DFT results

Formula	Space group	Theory	Highest spin moment of any atom [μ_B]
Mg7Ni8Al3	C2/m, no. 12	DFT (PBE)	0.000